[EAM (force field)] FeWTa₂ (P4/mmm): mean atomic volume = 15.4 Å³/atom
[mBEEF] ThSi2-type YSi₂ (I4₁/amd): computed VBM–CBM gap = 0.00 eV [lab value: YSi2 (phase not stated): band gap = 0 eV (metallic, no gap)]
[HSEsol] rutile GeO₂ (P4₂/mnm): median optical transition energy = 12.91 eV
[PET-OMat-S (machine-learned potential)] Bi₂Zn₂Sr (I4/mmm): mean atomic volume = 28.2 Å³/atom
[GGA-PBEsol] antifluorite Mg₂C: median optical transition energy = 4.176 eV
[r²SCAN] TaCoCu2 (Pmmn): lattice parameter along the a axis = 4.316 Å, unit cell dimension b = 4.922 Å, cell length c = 4.741 Å, mass per unit volume = 12.10 g cm⁻³, mean distance to the closest neighbouring atom = 2.451 Å, mean separation ⟨d⟩ between cobalt and its 12 closest neighbors = 2.617 Å
[GGA-PBEsol] Ni2In3 (P-3m1): density of states within about 0.4 eV of the Fermi energy = 0.342 states/eV per atom
[AM05] Zn₃Ni (I4/mmm) (remark: doubtful: it includes the strain energy of another functional's geometry): formation energy per atom = -0.18 eV/atom
[r²SCAN] Zn₂RbCsSb₂ (P-3m1): mass per unit volume = 4.672 g cm⁻³, mean distance to the closest neighbouring atom = 3.065 Å, lattice parameter along the a axis = 4.559 Å, cell length c = 11.70 Å, mean separation ⟨d⟩ between antimony and its 3 closest neighbors = 2.632 Å
[MS-B86bl] YbNiPtAs2 (Cmme), 1 + 1 superlattice (remark: 4f levels left out): computed VBM–CBM gap = 0.00 eV
[r²SCAN] GdAlGa (P6/mmm), 1 + 1 superlattice: mean atomic volume = 21.1 Å³/atom
[r²SCAN] CdHgMg4S2Te3Se (Cm), 2 + 2 superlattice: mean atomic volume = 29.2 Å³/atom